monoclinic RaPt₂S₄ (radium platinum sulfide) [P2₁/m, #11]
functional: r²SCAN
cell volume per atom: 23.3 Å³ per atom

tetragonal BaAg₆Si₂ (barium silver silicide) [P4/mmm, #123]
functional: r²SCAN
cell volume per atom: 19.8 Å³ per atom